{"compound": "(110) surface of NiF₂", "system": "reaction Ni* + 2 F* + H2(g) → Ni vacancy + NiHF(g) + HF(g) at a top Ni atom (originally bonded to 5 F), periodic surface cell, 1.20 nm² in area", "method": "HSE06-D3(BJ)//r²SCAN+rVV10", "remark": "r2SCAN+rVV10 missed its lab check on which materials etch; a structure isn't fully relaxed", "energy of the overall reaction per atom removed [eV]": 5.97}
{"compound": "CoCl2(10-14)", "system": "reaction Co* + 2 Cl* + H2O(g) → Co vacancy + CoCl(OH)(g) + HCl(g) at a top Co atom (originally bonded to 5 Cl), 1.49 nm² cell", "method": "rev-vdW-DF2//r²SCAN+rVV10", "remark": "r2SCAN+rVV10 missed its lab check on which materials etch", "energy of the overall reaction per atom removed [eV]": 2.85}
{"compound": "α-AlF₃ (011̄2) surface with one additional AlF₃ unit on it", "system": "reaction Al* + 3 F* + CF3COOH(g) → AlF2(CF3COO)(g) + HF(g) at the added Al atom (originally bonded to 5 F), periodic surface cell, 1.92 nm² in area", "method": "ωB97M-V//r²SCAN+rVV10", "remark": "r2SCAN+rVV10 missed its lab check on which materials etch", "energy of the overall reaction per atom removed [eV]": 3.11}
{"compound": "(100)-oriented δ-ZnCl₂ surface", "system": "reaction Zn* + 2 Cl* + Htfac(g) → Zn vacancy + ZnCl(tfac)(g) + HCl(g) (tfac = trifluoroacetylacetonate) at a top Zn atom (originally bonded to 4 Cl), periodic surface cell, 1.82 nm² in area", "method": "rev-vdW-DF2//r²SCAN+rVV10", "remark": "r2SCAN+rVV10 missed its lab check on which materials etch", "energy of the overall reaction per atom removed [eV]": 2.46}
{"compound": "crystalline LaCl₃", "space_group": "P63/m", "system": "etch reaction LaCl3(s) + H(Me2amd)(g) → LaCl2(Me2amd)(g) + HCl(g) (Me2amd = N,N'-dimethylacetamidinate)", "method": "ωB97M-V//r²SCAN+rVV10", "remark": "only r2SCAN+rVV10 has a lab check's verdict", "energy of the overall reaction per atom removed [eV]": 3.91}
{"compound": "(010) surface of YF₃ with one extra YF₃ unit", "system": "reaction Y* + 3 F* + 3 Hacac(g) → Y(acac)3(g) + 3 HF(g) at the added Y atom (originally bonded to 6 F), periodic surface cell, 1.66 nm² in area", "method": "rev-vdW-DF2//r²SCAN+rVV10", "remark": "r2SCAN+rVV10 missed its lab check on which materials etch", "energy of the overall reaction per atom removed [eV]": 1.87}
{"compound": "fluorinated (1̄11) surface of monoclinic HfO₂ with 18.3 F atoms per nm²", "system": "reaction Hf* + 4 F* + HCOOH(g) → Hf vacancy + HfF3(HCOO)(g) + HF(g) at a top Hf atom (originally bonded to 6 F; already out on the surface, 6.3 Å from its lattice site), surface: rebuilt, cell area: 1.31 nm²", "method": "ωB97M-V//r²SCAN+rVV10", "remark": "r2SCAN+rVV10 missed its lab check on which materials etch; the surface has many rebuilt forms, and lower ones may exist; the surface is metastable, as it has a lower form", "energy of the overall reaction per atom removed [eV]": 2.75}
{"compound": "bare rutile GeO2(110)", "system": "reaction Ge* + 4 Hacac(g) → Ge vacancy holding 4 H + Ge(acac)4(g) at a top Ge atom (originally bonded to 5 O), 1.43 nm² cell", "method": "ωB97M-V//r²SCAN+rVV10", "remark": "r2SCAN+rVV10 missed its lab check on which materials etch; sensitive to the slab's thickness", "energy of the overall reaction per atom removed [eV]": -1.29}
{"compound": "crystalline MgF₂", "space_group": "P42/mnm", "system": "etch reaction MgF2(s) + 2 CH3COOH(g) → Mg(CH3COO)2(g) + 2 HF(g)", "method": "RPBE//r²SCAN+rVV10", "remark": "only r2SCAN+rVV10 has a lab check's verdict", "energy of the overall reaction per atom removed [eV]": 2.40}
{"compound": "crystalline GaF₃", "space_group": "R-3c", "system": "etch reaction GaF3(s) + PEt3(g) → GaF3(PEt3)(g)", "method": "r²SCAN+rVV10", "energy of the overall reaction per atom removed [eV]": 0.93}
{"compound": "(100) surface of HfF₄ with one extra HfF₄ unit", "system": "reaction Hf* + 4 F* + 4 SiI4(g) → HfI4(g) + 4 SiFI3(g) at the added Hf atom (originally bonded to 6 F), periodic surface cell, 1.52 nm² in area", "method": "ωB97M-V//r²SCAN+rVV10", "remark": "r2SCAN+rVV10 missed its lab check on which materials etch", "energy of the overall reaction per atom removed [eV]": 1.23}
{"compound": "(101̄4) surface of MnCl₂", "system": "reaction Mn* + 2 Cl* + 2 HI(g) → Mn vacancy + MnI2(g) + 2 HCl(g) at a top Mn atom (originally bonded to 5 Cl), periodic surface cell, 1.58 nm² in area", "method": "r²SCAN+rVV10", "remark": "this method missed its lab check on which materials etch", "energy of the overall reaction per atom removed [eV]": 2.58}
{"compound": "(110) surface of CuCl", "system": "reaction Cu* + Cl* + CH3SH(g) → Cu vacancy + Cu(SCH3)(g) + HCl(g) at a top Cu atom (originally bonded to 3 Cl), periodic surface cell, 1.60 nm² in area", "method": "HSE06-D3(BJ)//r²SCAN+rVV10", "remark": "r2SCAN+rVV10 missed its lab check on which materials etch; the whole slab distorted, so it may not be the real surface", "energy of the overall reaction per atom removed [eV]": 3.34}
{"compound": "(111) surface of SrF₂", "system": "reaction Sr* + 2 F* + CF3COOH(g) → Sr vacancy + SrF(CF3COO)(g) + HF(g) at a top Sr atom (originally bonded to 7 F), periodic surface cell, 1.29 nm² in area", "method": "ωB97M-V//r²SCAN+rVV10", "remark": "r2SCAN+rVV10 missed its lab check on which materials etch", "energy of the overall reaction per atom removed [eV]": 6.26}
{"compound": "crystalline CaO", "space_group": "Fm-3m", "system": "etch reaction CaO(s) + 2 HCl(g) + pyridine(g) → CaCl2(py)(g) + H2O(g) (py = pyridine)", "method": "RPBE//r²SCAN+rVV10", "remark": "only r2SCAN+rVV10 has a lab check's verdict", "energy of the overall reaction per atom removed [eV]": -0.93}
{"compound": "a-ZrF₄", "system": "reaction Zr* + 4 F* + 4 Zn(C2H5)2(g) → Zr vacancy + Zr(C2H5)4(g) + 4 ZnF(C2H5)(g) at a top Zr atom (originally bonded to 6 F), periodic surface cell, 1.39 nm² in area", "method": "ωB97M-V//r²SCAN+rVV10", "remark": "r2SCAN+rVV10 missed its lab check on which materials etch; one site of one small amorphous model", "energy of the overall reaction per atom removed [eV]": 8.12}
{"compound": "crystalline ZnF₂", "space_group": "P42/mnm", "system": "etch reaction ZnF2(s) + Htfac(g) → ZnF(tfac)(g) + HF(g) (tfac = trifluoroacetylacetonate)", "method": "rev-vdW-DF2//r²SCAN+rVV10", "remark": "only r2SCAN+rVV10 has a lab check's verdict", "energy of the overall reaction per atom removed [eV]": 1.84}
{"compound": "fluorinated rutile SnO₂(110) surface with F coverage of 9.3 nm⁻²", "system": "reaction Sn* + 4 F* + NMe3(g) → Sn vacancy + SnF4(NMe3)(g) at a top Sn atom (originally bonded to 5 O and 1 F), periodic surface cell, 1.29 nm² in area", "method": "RPBE//r²SCAN+rVV10", "remark": "not checked against measurements; sensitive to the slab's thickness", "energy of the overall reaction per atom removed [eV]": 1.77}
{"compound": "amorphous HfOF2", "system": "reaction Hf* + 4 F* + 2 H2(g) → Hf vacancy + HfH2F2(g) + 2 HF(g) at a top Hf atom (originally bonded to 6 F), 1.39 nm² cell", "method": "rev-vdW-DF2//r²SCAN+rVV10", "remark": "r2SCAN+rVV10 missed its lab check on which materials etch; one site of one small amorphous model", "energy of the overall reaction per atom removed [eV]": 6.63}
{"compound": "(111) surface of CdF₂", "system": "reaction Cd* + 2 F* + 2 NH3(g) → Cd vacancy + CdF2(NH3)2(g) at a top Cd atom (originally bonded to 7 F), periodic surface cell, 1.50 nm² in area", "method": "RPBE//r²SCAN+rVV10", "remark": "not checked against measurements", "energy of the overall reaction per atom removed [eV]": 1.42}
{"compound": "(011̄2) surface of InF₃", "system": "reaction In* + 3 F* + iPrOH(g) → In vacancy + InF2(OiPr)(g) + HF(g) at a top In atom (originally bonded to 6 F), periodic surface cell, 1.17 nm² in area", "method": "RPBE//r²SCAN+rVV10", "remark": "r2SCAN+rVV10 missed its lab check on which materials etch", "energy of the overall reaction per atom removed [eV]": 3.61}
{"compound": "(110) surface of CoF₂", "system": "reaction Co* + 2 F* + Sn(acac)2(g) → Co vacancy + CoF(acac)(g) + SnF(acac)(g) at a top Co atom (originally bonded to 5 F), periodic surface cell, 1.25 nm² in area", "method": "RPBE//r²SCAN+rVV10", "remark": "r2SCAN+rVV10 missed its lab check on which materials etch; its electronic state is in doubt", "energy of the overall reaction per atom removed [eV]": 0.75}
{"compound": "crystalline LaF₃", "space_group": "P-3c1", "system": "etch reaction LaF3(s) + 3 Hacnac(g) → La(acnac)3(g) + 3 HF(g) (acnac = 4-iminopent-2-en-2-olate)", "method": "r²SCAN+rVV10", "energy of the overall reaction per atom removed [eV]": 5.08}
{"compound": "SnF4(001)", "system": "reaction Sn* + 4 F* + 2 HI(g) → Sn vacancy + SnF2I2(g) + 2 HF(g) at a top Sn atom (originally bonded to 6 F), 1.65 nm² cell", "method": "r²SCAN+rVV10", "remark": "this method missed its lab check on which materials etch", "energy of the overall reaction per atom removed [eV]": 3.18}